Computed values

Task: estimate the PBEsol on HSE06 geometries result for O on N's site next to a vacancy of N in wurtzite AlN (P63mc) (charge +1, spin 1/2, about Cs symmetry, nucleus: Al with 3 N at 1.88 to 1.92 Å, 2.92 Å from the atom with the most spin) (remark: the isotropic part lacks core polarization).
Answer: isotropic ²⁷Al hyperfine coupling a 37.3 MHz and axial ²⁷Al hyperfine coupling b (A∥ = a + 2b) 7.21 MHz

Task: estimate the HSE06 result for interstitial O in alpha-Al2O3 (R-3c) (charge +1, spin 1/2, about C1 symmetry, nucleus: Al with 6 O at 1.75 to 1.94 Å, 1.76 Å from the atom with the most spin) (remark: the isotropic part lacks core polarization).
Answer: isotropic ²⁷Al hyperfine coupling a -22.5 MHz and axial ²⁷Al hyperfine coupling b (A∥ = a + 2b) 1.39 MHz